Simulation summary

* adsorbed CH3CH(CH2)CH3 on Al/Cu-terminated θ-CuAl2(101), surface cell area 1.41 nm²: rev-vdW-DF2 (remark: the surface itself rearranges; at best metastable in rev-vdW-DF2; may be far too high, as forms that rebuild the surface were set aside) work function (6.4 per nm²) 3.77 eV, mean Bader charge per adsorbate (6.4 per nm²) -0.69 e
* tantalum carbide (Fm-3m), freestanding 1.27-nm-diameter nanowire oriented along the [110] direction, 36-atom Ta18C18 repeat unit: DFT-r2SCAN (remark: this method missed its lab check on elements' work functions; magnetic here, unlike the bulk, perhaps spuriously) work function 4.68 eV